Calculated properties

compound	symmetry	system	method	remark	result
BAs	F-43m	Ca on B's site at the coherent twin boundary on (111), a rotation twin, charge -1	r²SCAN (VASP)	-	Bader charge of Ca at the site nearest the fault plane 1.2 e; minimum Ca–As separation for the site nearest the fault plane 2.464 Å; off-center displacement of Ca at the site closest to the fault plane 1.31 Å; Bader charge on Ca in the bulk-like region far from the fault 1.2 e; shortest Ca–As bond length far from the fault 2.483 Å; off-center displacement of Ca far from the fault 1.07 Å
α-cristobalite SiO2(101) surface with 4.9 single silanol groups per nm²	-	band of the bend of OH bonded to Hf and Si (one mode per cell) at the reacting site after the step O-HfI3* + H2S → O-HfI2(SH)* + HI (earlier: HfI4 binds at O-H and loses I as HI), lateral cell size 1.6 nm²	r²SCAN+rVV10	not checked against measurements; the product may have lower forms	IR band intensity per simulation cell (electric field along the surface normal) 170 km/mol
wurtzite aluminum nitride	-	Be_Al-Li_Al associate, charge -1, spin 1, about C1 symmetry, nucleus: Al with 4 N at 1.88 to 1.89 Å, 1.89 Å from the atom with the most spin	r²SCAN on HSE06 geometries	the isotropic part lacks core polarization	²⁷Al Fermi contact coupling A_iso -15.2 MHz; ²⁷Al anisotropic hyperfine constant b (A∥ = a + 2b) 0.48 MHz
C-type scandia	-	point defect C_i	G₀W₀@r²SCAN + r²SCAN relaxation energies	a lower state may be missing; the host's gap may be too narrow; not converged with the cell's size; not checked against measurements	(-2/-1) thermodynamic transition level above the valence band edge 4.68 eV
Si52N56H16 model of Si-rich a-SiN:H with 13% hydrogen content	-	reaction Si-H + H2 → Si-H + H2 of one molecule with one Si-H bond, at one 1.49 Å bond picked for a low transition state, with the attacked Si bonded to 1 H, 2 N and 1 Si, and the leaving H to 1 Si, in the product	r²SCAN+rVV10	the glass is a bond-switching model	Si···H separation of the attacked centre and the guest molecule's attacking atom 1.49 Å
clean β-Si3N4(10-10) surface	-	Ru atom (bonded to 10 C, and to Si of the surface) of intact adsorbed RuCp2, θ = 0.76 nm⁻²	PBEsol ΔSCF on r²SCAN+rVV10 geometries	its lab check passed, but had no case like this; its calibration, in a metal, may not carry over; less sure, as electrons probably drifted into a level that the hole pulls down; less sure for a transition metal in a compound	Ru 3d5/2 BE (vs. E_vac of the adsorbate-free surface, one-point calibration to experiment) 287.75 eV
hydrogenated amorphous silicon (a-Si:H) containing 10% hydrogen (H12Si108 supercell)	-	reaction Si-Si + HCl → Si-Cl + H-Si of one molecule with one Si-Si bond, at one 2.29 Å bond picked for a low transition state, with the attacked Si bonded to 4 Si, and the leaving Si to 4 Si at angles of 62°, 111° and 138° to the bond, at the transition state	r²SCAN+rVV10	a learned potential made the glass; the attacked bond doesn't fully break	Bader effective charge of the Si being attacked 0.12 e; Bader charge q(Si) of the leaving atom -0.24 e; Bader charge q of the Cl from the incoming molecule -0.54 e; transferred-H Bader charge -0.01 e
extra Mo atom in amorphous SiOₓ with x = 1.75	-	+1 charge state, average over supercells	PBEsol on r²SCAN geometries	not checked against measurements; the glass is a bond-switching model	Em (10 Å, from lowest-energy site) 1.19 eV
O loss from WO2Cl2* to form WOCl2* and O* on the Si-terminated (112) facet of tetragonal-phase WSi2 already carrying 14.5 Si adatoms per nm²	-	simulation cell of 1.24 nm² in the surface plane	optB88-vdW//rev-vdW-DF2	the same calculation in rev-vdW-DF2 missed its lab check on clean surfaces' barriers; the saddle has no imaginary mode on a rigid slab; the search may have missed a lower arrangement of the layer; the saddle is mainly another motion than the bond's breaking	TS energy vs. gas-phase reactant -1.58 eV; ETS(covered) − ETS(clean), both relative to the gas phase 0.37 eV
Cl-terminated Si0.5Ge0.5(100)-(2×1) (one Cl per dimer atom)	-	O atom (in OH; bonded to H, and to 2 Si of the surface) of reacted H2O2 (split into 2 × OH (on Si)), θ = 0.82 nm⁻²	r²SCAN+rVV10	one random arrangement of the alloy; other products may be lower	oxygen–hydrogen bond length 0.98 Å; smallest r(O–Si) to a substrate atom 1.70 Å; longest O–Si(surf) bond length 2.06 Å; Δz above the uppermost heavy atom of the adsorbate-free surface -2.3 Å
gaseous LuBr	-	name: lutetium monobromide	binary-encounter-Bethe (BEB) theory on G0W0 levels//ωB97X-D3(BJ)	not checked against measurements	total electron impact ionisation cross-section at 8 eV 0.369 Å²; total electron impact ionisation cross-section at 10 eV 1.13 Å²; total electron impact ionisation cross-section at 12 eV 2.18 Å²; total electron impact ionisation cross-section at 15 eV 4.03 Å²; total electron impact ionisation cross-section at 20 eV 6.22 Å²; total electron impact ionisation cross-section at 30 eV 8.58 Å²
zinc blende AlN co-doped with 4.17% Mg and 4.17% Ge on the cation sites	-	relaxed lattice parameters and positions (zero stress), one Al44Mg2Ge2N48 SQS, no configurational averaging	r²SCAN+rVV10	not checked against measurements	a-axis lattice constant 4.380 Å
S at the coincidence boundary between W (001) and TiN (001)	-	areal solute density 1/0.80 nm⁻², commensurate 8:9 surface cells, θ = 45°, ε(TiN) = -0.2%, -0.2%	RPBE	not checked against measurements; an idealized interface, with no sites tried inside the TiN	segregation energy at the most stable site, relative to a substitutional site in bulk W (negative = favorable segregation) -3.48 eV
MgF2(110)	-	reaction Mg(NH2)2* → Mg vacancy + Mg(NH2)2(g) at a top Mg atom (originally bonded to 5 F), 1.58 nm² cell	rev-vdW-DF2//r²SCAN+rVV10	not checked against measurements; a state may be metastable	desorption energy of the volatile etch product 4.48 eV
single adatom of In at a step of type A (square microfacet) on Ru(0001)	-	-	r²SCAN+rVV10	the slab's magnetism may be an artefact	adsorption energy difference between the foot of the step and the terrace (step minus terrace, negative if the step is favored) -0.972 eV
In4AsP3	P-43m	point defect Au_i, atomically ordered alloy, each species in equilibrium with its pure elemental phase	HSE06 hybrid DFT	a lower state may be missing; not checked against measurements	defect formation enthalpy with the Fermi energy at midgap 1.60 eV; favoured charge state with the Fermi energy at the middle of the band gap 1 e; charge-state +1 formation energy (EF at the VB maximum) 1.03 eV
adsorbed TiI4 reacting with adsorbed Al to give adsorbed TiI3 plus adsorbed AlI on the Al-terminated (110) surface of Al3Ti precovered with 17.1 Al per nm²	-	simulation cell of 1.4 nm² in the surface plane	harmonic transition-state theory on r²SCAN+rVV10//rev-vdW-DF2	the same calculation in rev-vdW-DF2 missed its lab check on clean surfaces' barriers; an adsorbed state may be short-lived; it may split as it lands; the surface itself rearranges; the layer rearranges into a higher form than its reference, and a lower one may exist; only an estimate, as no saddle converged; may be too fast, as any rise to the separated fragments isn't counted	log₁₀(k1/s⁻¹), forward step, per site with θ = 1 for each adsorbed reactant, T = 200 °C 11.0; log₁₀(k1/s⁻¹), forward step, per site with θ = 1 for each adsorbed reactant, T = 300 °C 11.3; log₁₀(k1/s⁻¹), forward step, per site with θ = 1 for each adsorbed reactant, T = 400 °C 11.4
amorphous-phase InGaZnO4	-	O atom (bonded to 1 In, 1 Ga and 1 Zn; 2.67 Å from the defect) at interstitial H (charge +1; as a hydroxyl; nearest metals Ga at 2.6 Å, In at 2.7 Å, In at 2.7 Å, Ga at 3.0 Å and Zn at 3.4 Å)	r2SCAN meta-GGA	not checked against measurements; a learned potential made the glass; includes a lasting rearrangement of the glass; without the cell's charged background, about 0.2 eV higher per unit of positive charge; with the core hole its sign may differ	O 1s BE shift (initial state only) vs. mean O BE of the defect-free film -0.14 eV; initial-state O 1s core-level binding energy shift relative to the same atom in the defect-free structure -0.07 eV
the aqueous cleavage of the Si-H bond of Si(OSiH3)(SiH3)2-H (a cluster model of silicon's native oxide) by OH⁻ with N(CH3)4⁺	-	3 further explicit waters, etchant at 1 mol/L, its parts already together, associative path	ωB97M-V/SMD//B3LYP-D4	this method missed its lab check	electronic complexation energy (reactant complex minus separated reactants) -30.4 kJ mol⁻¹; electronic energy ΔE of transition state 1 (hydrogen transfer and Si–O bond formation) referenced to the free reactants -31.7 kJ mol⁻¹; electronic energy change from the separated reactants to the first intermediate (adduct) -74.3 kJ mol⁻¹; E_elec rel. to isolated reactants (2nd intermediate, bond broken, new group on centre) -33.8 kJ mol⁻¹; third-step (H transfer) transition-state electronic energy relative to the reactants at infinite separation -32.8 kJ mol⁻¹; electronic energy ΔE of the product complex referenced to the free reactants -132.5 kJ mol⁻¹
β-gallium(III) oxide	C2/m	C_O-Sn_Ga associate, charge +1, on the O site with 3 Ga at 1.84 to 1.94 Å and the Ga site with 6 O at 1.94 to 2.07 Å, atom: C with 1 O at 1.58 Å, 2 Ga at 1.94 Å and 1 Sn at 2.09 Å, part of the defect	r²SCAN ΔSCF	such values missed their lab check; less sure, as charge may have moved towards the hole	ΔEB(C 1s) relative to C_i (q = +4) -7.65 eV; core-hole screening contribution to the C 1s binding-energy shift with respect to the carbon interstitial with charge +4 -0.97 eV
amorphous oxide of In and Ga in the atomic ratio 1:5	-	O atom (bonded to 3 Ga; 2.42 Å from the defect) (the higher in coupling of 2 such) at an O vacancy with two H 4.2 and 7.2 Å away (charge +2; as one H on metal and a hydroxyl; the missing O was bonded to 3 Ga; the metals nearest to the vacant site are Ga at 1.9 Å, Ga at 2.2 Å, Ga at 2.3 Å, Ga at 3.0 Å and Ga at 3.0 Å)	LAK on r²SCAN geometries	such values missed their lab check; a learned potential made the glass	¹⁷O C_Q 5.29 MHz
GaF3(01-12) with one added GaF3 unit	-	ligand transfer F* + SiCl2(CH3)2 → Cl* + SiFCl(CH3)2, which hands Cl to the added Ga atom (originally bonded to 6 F), 2.01 nm² cell	r²SCAN+rVV10	the product has a lower form	bond length of the newly formed Cl–Ga bond in the product state 2.41 Å
an extra Co atom in amorphous GeS2	-	charge -1, Fermi level at mid-gap, mean over cells' lowest sites	r²SCAN+rVV10 on r²SCAN geometries	not checked against measurements; a learned potential made the glass; the guest binds to a flaw of the glass in some cells	solution energy relative to bulk Co -0.15 eV; E_sol (ref. free Co atom) -5.05 eV
GaN(0001) with three F for every four top Ga atoms, after adsorption of 7.6 HF per nm²	-	lateral cell area of 1.05 nm²	rev-vdW-DF2//r²SCAN+rVV10	a rebuilt layer, which a real surface needn't reach; the polar slab has an unscreened field	E_vac(modified) − E_vac(unmodified), each relative to the potential deep in the slab -0.36 eV